Computed values

Within rev-vdW-DF2, the reaction Hf(HN(CH3)2)CpN* → HfCpN* + HN(CH3)2* on Hf/N-terminated HfN(100) is found to have a Hf-N bond length in the transition state (breaking bond) of 2.60 Å, an absolute value of the transition-state imaginary frequency, frozen slab of 128 cm-1, a net Bader charge of the adsorbate at the transition state of -0.52 e and a zero-point energy correction to the forward activation energy of -0.04 eV.